Calculated properties

Al1 S2 (P-1)
functional: HSE06+D3
calculated band gap: 2.51 eV

SrPbIn2Al2Te8 (P422)
functional: PET-MAD-S 1.6 (machine-learned potential)
volume: 35.1 Å³/atom

CsBiSSe (R3m)
functional: DD-r2SCANH
calculated smallest direct gap: 2.494 eV

MgHgGe2P4 (I-4), +1.2% uniaxial strain along [001]
functional: TM
hole mass (harmonic mean over directions): 0.290 m_e
energy relative to the unstrained cell: 0.428 meV/atom
uniaxial stress, positive in tension: 0.525 GPa